r²SCAN run on Sn3PbSSe2Te in I4/mmm, tetragonal (remark: doubtful: the cell and its end members may not have kept one structure) finished: energy relative to the composition-weighted average of Sn4SSe2Te and Pb4SSe2Te in their P4/mmm forms = 1.486 meV/atom
HSE06 run on SnPb7S2Se4Te2 in I4/mmm, tetragonal (remark: doubtful: it includes the strain energy of another functional's geometry) finished: energy relative to the composition-weighted average of Sn4SSe2Te and Pb4SSe2Te in their P4/mmm forms = 7.556 meV/atom